Calculated properties

aqueous cleavage of the Ge-O bond of Ge(GeH3)(OH)2-OGeH3 (a cluster model of germanium's native oxide) by acid hydrolysis with H3O⁺, 3 further explicit waters, etchant at 1 mol/L, associative path by LC-ωPBE-D3(BJ)/SMD//B3LYP-D4 (remark: this method missed its lab check; probably too high, as the hydronium must stay beside the bond) => maximum Gibbs energy rise from the reactants or any minimum to a later transition state at 25 °C 46.8 kJ/mol, base-10 logarithm of the per-bond Eyring rate in s⁻¹ at 25 °C and an etchant concentration of 1 mol L⁻¹ 4.6